First-principles data

Compound  Symmetry  System  Theory  Result
elemental silicon-I  -  F_i-Au_Si complex, charge +1, spin 1/2, about Cs symmetry, nucleus: F with 1 Si at 1.62 Å, part of the defect, 3.19 Å from the atom with the most spin  HSE  net spin on the atom (in its Voronoi cell) 0.014 electrons; net p spin on the atom (in its PAW sphere) 0.003 electrons
4H-carborundum  P6_3mc  O_i-V_Si complex, 4H polytype, charge -1, spin 1/2, on the hexagonal site of Si, about Cs symmetry, nucleus: C with 3 Si at 1.79 Å, 3.45 Å from the atom with the most spin  r²SCAN on HSE06 geometries  net spin on the atom (in its Voronoi cell) 0.091 electrons